DFT results

According to r2SCAN+rVV10, the Lu(10-10) [P6_3/mmc]/LiF(100) [Fm-3m] interface has a shortest distance across of 2.25 Å and an interface dipole of 2.17 eV.

According to r2SCAN+rVV10, F-43m AlSb(111)B on R-3m KErTe2(0001), fit 2 has a work of separation of 0.659 J/m², a shortest distance across of 2.69 Å and an interface dipole of 3.01 eV.

At the HSE06 + SOC level, In0.3125Ga0.6875As0.75Sb0.25/In0.375Al0.5625Ga0.0625As on In0.25Al0.75As(001) shows an electron barrier from the first layer into the second of 0.430 eV, a hole barrier from the first layer into the second of 0.657 eV, a computed first layer's gap of 0.542 eV and a computed second layer's gap of 1.63 eV.

At the r2SCAN+rVV10 level, Pbam PbZrO3(001) on I4/mcm KN3(001) shows a work of separation of 0.789 J/m², a shortest distance across of 2.46 Å and an interface dipole of 0.0606 eV.

According to r2SCAN+rVV10 with HSE06 band edges, Pnma NaMgF3(001) on Fm-3m CaF2(110) has a valence offset (film less substrate) of -1.24 eV and a conduction offset (film less substrate) of -1.13 eV.

According to r²SCAN, GaAl3P4 (P-43m) has a bulk modulus of 90 GPa.

According to r2SCAN+rVV10 with HSE06 band edges, a film of ScF3(110) [Pm-3m] on TiO2(112) [I4_1/amd] has a valence offset (film less substrate) of -2.31 eV and a conduction offset (film less substrate) of 2.89 eV.

According to r²SCAN, ScTi2C3 (I4/mmm) has a bulk modulus of 220 GPa.

According to a dielectric-dependent hybrid + SOC, the β-(Al0.375Ga0.625)2O3/β-(Al0.125Ga0.875)2O3 interface, coherently strained to (−201)-oriented β-(Al0.125Ga0.875)2O3 (remark: this method failed a lab check: barrier for holes) has a hole barrier from the first layer into the second of -0.104 eV.

At the r2SCAN+rVV10 level, P63/mmc AuSn(0001) on Fm-3m CdF2(111) (remark: this method failed a lab check: work of separation) shows a work of separation of 0.0843 J/m².

At the r2SCAN+rVV10 with HSE06 band edges level, a film of Li3Sb(111) [Fm-3m] on K2S(111) [Fm-3m] shows a valence offset (film less substrate) of 2.76 eV and a conduction offset (film less substrate) of 0.429 eV.

According to r2SCAN+rVV10, Pm-3m TaIr3(111) on R-3c Al2O3(0001) has a shortest distance across of 2.34 Å and an interface dipole of 1.95 eV.

According to r²SCAN, NbMo2BC (Cmcm) has a bulk modulus of 296 GPa.

At the r2SCAN with HSE06 band edges level, Os on SiGe(110) shows an electron barrier of 0.538 eV and a hole barrier of 0.496 eV.

According to r2SCAN+rVV10, P3121 BeF2(10-10) on Cmc21 Ge2ON2(010) has a work of separation of 1.79 J/m², a shortest distance across of 1.68 Å and an interface dipole of 0.672 eV.

Experiment gives Cu on GaN a Schottky barrier for electrons of 0.85 eV (XPS). At the r2SCAN+rVV10 with HSE06 band edges level, GaN(11-20) [P6_3mc] with a Cu(100) [Fm-3m] overlayer (remark: this method failed a lab check: a barrier's change between two metals on one substrate) shows an electron barrier of 1.15 eV and a hole barrier of 2.05 eV.

According to r2SCAN+rVV10, the Pd(100) [Fm-3m]/MoP2(010) [Cmc2_1] interface, lattice match 2 has a work of separation of 3.44 J/m², a shortest distance across of 2.23 Å and a contact potential of 0.312 eV.

According to r2SCAN+rVV10, the Ag(100) [Fm-3m]/HfO2(11-1) [P2_1/c] interface has a shortest distance across of 2.20 Å and an interface dipole of 0.373 eV.

At the r2SCAN+rVV10 with HSE06 band edges level, R3m Sb2TeSe2(0001) on Cmc21 Ag5SbS4(110) shows a valence offset (film less substrate) of 0.886 eV and a conduction offset (film less substrate) of -0.0901 eV.

At the r2SCAN+rVV10 with HSE06 band edges level, a film of CsF(100) [Fm-3m] on ZnRh2O4(100) [Fd-3m] shows a valence offset (film less substrate) of -1.71 eV and a conduction offset (film less substrate) of 2.70 eV.

At the r2SCAN+rVV10 level, the CaAl4O7(100) [C2/c]/BeTe(100) [F-43m] interface shows a work of separation of 1.15 J/m², a shortest distance across of 1.49 Å and an interface dipole of -2.35 eV.

At the r2SCAN+rVV10 with HSE06 band edges level, MgF2(100) [P4_2/mnm] with a Fe(110) [Im-3m] overlayer (remark: this method failed a lab check: a barrier's change between two metals on one substrate) shows an electron barrier of 2.87 eV and a hole barrier of 6.76 eV.

According to r2SCAN+rVV10 with HSE06 band edges, P-6m2 WN(10-10) on P42/mnm MgSb2O6(100) (remark: this method failed a lab check: a barrier's change between two metals on one substrate) has an electron barrier of -0.240 eV and a hole barrier of 3.51 eV.

According to r²SCAN, W3O7 (P3) has a formation energy of -2.13 eV/atom.

According to HSE06 + SOC, the HgZnSe (Hg fraction 0.5)/InAlP (In fraction 0.6875) interface, coherently strained to (110)-oriented InP has a hole barrier from the first layer into the second of 0.00124 eV, a computed first layer's gap of 0.850 eV and a computed second layer's gap of 1.71 eV.

At the r2SCAN+rVV10 with HSE06 band edges level, a film of AgGaS2(103) [I-42d] on AgGaSe2(103) [I-42d] shows a valence offset (film less substrate) of -0.456 eV and a conduction offset (film less substrate) of 0.426 eV.

At the r2SCAN+rVV10 level, TiNi9Ge2 (Cmmm) (partner: Cu(001)) shows a work of adhesion to Cu(001) by r2SCAN+rVV10 of 3.47 J/m², a wetting ratio with Cu(001) by r2SCAN+rVV10 of 0.85 and an energy of the interface with Cu(001) by r2SCAN+rVV10 of 0.92 J/m².

According to r2SCAN+rVV10 with HSE06 band edges, Fm-3m AgCl(110) on Ia-3 Dy2O3(110) (remark: 4f levels left out) has a valence offset (film less substrate) of 1.37 eV and a conduction offset (film less substrate) of -1.76 eV.

At the HSE06 + SOC level, the CdSe/CdSTe (Te fraction 0.375) interface, coherently strained to (001)-oriented CdSe shows an electron barrier from the first layer into the second of 0.213 eV, a hole barrier from the first layer into the second of -0.303 eV, a computed first layer's gap of 1.39 eV and a computed second layer's gap of 1.30 eV.

Measurements on YScO3 (perovskite, Pnma) find a density of 4.931 g/cm³ (from unit-cell volume). At the r²SCAN level, yttrium scandate (R3c) shows a density of 4.71 g/cm³, an energy above competing phases of 36 meV/atom and a cohesive energy of 7.17 eV/atom.

At the r2SCAN+rVV10 with HSE06 band edges level, BaS(100) [Fm-3m] with an In(110) [I4/mmm] overlayer (remark: this method failed a lab check: a barrier's change between two metals on one substrate) shows an electron barrier of 0.833 eV and a hole barrier of 2.23 eV.

According to r2SCAN+rVV10, P63/mmc AuSn(0001) on P63mc AlN(11-20) has a shortest distance across of 2.19 Å.